Computed values

According to DFT-r2SCAN, Fe2Ni5Pd2 in C2/m has a shear modulus of 81.4 GPa, a Young's modulus of 215 GPa, a Poisson ratio of 0.32, a density of 9.57 g/cm³, a hydrostatic bulk modulus of 199 GPa and a universal anisotropy index of 0.96.

At the DFT-r2SCAN level, YScZn₄ in #191 shows a shear modulus of 56.2 GPa, a Young's modulus of 137 GPa, a Poisson ratio of 0.22, a density of 5.90 g/cm³, a hydrostatic bulk modulus of 80.0 GPa and a universal anisotropy index of 0.22.